[r²SCAN+rVV10] Heusler AlCu₂Hf (110) surface (#225): work function = 4.58 eV
[r2SCAN meta-GGA] orthorhombic intermetallic Sc₂Au (201) surface (#62): work function = 3.34 eV
[r2SCAN meta-GGA] ScAu (Pm-3m), (110) surface: work function = 3.69 eV
[r2SCAN meta-GGA] Ca2MgIr2 (Immm), (112) surface: work function = 3.44 eV
[r²SCAN+rVV10] ReB2-type B₂Os (213̄0) surface: work function = 5.35 eV
[r²SCAN+rVV10] β-MoB2 (R-3m), (01-15) surface: work function = 4.52 eV
[r2SCAN meta-GGA] tetragonal intermetallic LaMg₂Ga₂ (110) surface (#123): work function = 3.57 eV